Simulation summary

When AuSn2 (No. 140) is calculated with r2SCAN, the mass density is 10.07 g cm⁻³, the atomisation energy per atom is 3.27 eV/atom and the Fermi-level density of states is 0.35 per eV per atom. Measurements on AuSn2 (ε, orthorhombic, Pbca) find a density of 10.07 g/cm³.
When WRuP (No. 62) is calculated with r2SCAN, the mass density is 13.02 g cm⁻³, the formation energy with respect to competing phases is 57 meV per atom, the atomisation energy per atom is 6.25 eV/atom and the Fermi-level density of states is 0.70 per eV per atom.